| Formula | Symmetry | System | Functional | Result | experiment |
|---|---|---|---|---|---|
| Ir2Ni3Cu3Al8 | P4mm | neutral Cu vacancy (next to 8 Al, 5 Cu and 1 Ni), 32-atom cell | r2SCAN | density of states within about 0.4 eV of the Fermi level 0.346 states/eV per atom | - |
| HfPtSi2 | Pmn21 | neutral Hf-on-Pt antisite, 32-atom cell | LAK | density of states within about 0.4 eV of the Fermi level 0.306 states/eV per atom | - |
| Pt₂LaCa₂ | I4/mmm, #139 | - | WC | density of states within about 0.4 eV of the Fermi level 0.635 states/eV per atom | - |
| Ti3AuAl2 | P4/mmm | neutral Al-on-Au antisite, 24-atom cell | HSE06 | density of states within about 0.4 eV of the Fermi level 0.644 states/eV per atom | - |
| PbTi₁₇O₁₈ | R3m, #160 | - | PBEsol | density of states within about 0.4 eV of the Fermi level 0.226 states/eV per atom | - |
| L12 Pd₃Fe | - | - | LDA | density of states within about 0.4 eV of the Fermi level 1.048 states/eV per atom; spin polarisation near the Fermi level -54.51 %; largest spin moment on one atom 3.252 μB | ordered moment 2.7 μB (Cu3Au type, for Fe) |
| Co₃Fe₃Mn | Fmm2, #42 | platinum substitutional on iron (site 1 of 3), 16.7% Pt substitution | PBEsol | density of states within about 0.4 eV of the Fermi level 1.173 states/eV per atom; spin polarisation near the Fermi level -16.47 %; net spin moment of the cell 25.26 μB; largest spin moment on one atom 2.633 μB | - |
| CuNi₄Zr | F4̄3m, #216 | - | TM | density of states within about 0.4 eV of the Fermi level 0.698 states/eV per atom | - |